amorphous In-Zn oxide (In:Zn = 1:3), Zn atom (neighbours O at 1.92, 1.97 and 2.27 Å; H at 1.59 Å; nearest metal Zn at 2.56 Å; 1.59 Å from the defect) at interstitial H (charge -1; as H on metal; nearest metals Zn at 1.6 Å, Zn at 1.7 Å, In at 3.0 Å, Zn at 3.0 Å and In at 3.1 Å) by HSE06 ΔSCF on r2SCAN geometries (remark: not checked against measurements; a learned potential made the glass; the structure isn't a minimum in HSE06; usually not the lowest form at this charge; without the cell's charged background, about 0.2 eV higher per unit of positive charge) → Zn 2p core-level binding energy shift relative to the Zn average in the defect-free film 0.30 eV